We ran r²SCAN on Hf₃CdC₂ (space group P6₃/mmc) and found that its net spin moment is 0.00 μ_B/atom.